We ran r2SCAN+rVV10//rev-vdW-DF2 on ligand loss from Mo(N(CH₃)₂)2* to give Mo(N(CH₃)₂)* and N(CH₃)₂* on Mo(111) (remark: the same calculation in rev-vdW-DF2 missed its lab check) and found that its activation barrier from the adsorbed reactant is 0.53 eV.
We ran HSE06 on r2SCAN geometries on an O atom (neighbours Ga at 1.79 Å (which has 4 O), Ga at 1.82 Å (4 O); 3.7 Å from the defect) at an O vacancy (charge +2; the missing O was bonded to 4 Ga; nearest metals Ga at 2.2 Å, Ga at 2.2 Å, Ga at 2.5 Å, Ga at 2.7 Å and Ga at 3.5 Å) in In-Ga-O in the amorphous phase (In:Ga at. ratio 1:5) (remark: such values missed their lab check; a learned potential made the glass) and found that its quadrupole coupling C_Q of ¹⁷O is 4.96 MHz and its field-gradient asymmetry η is 0.83.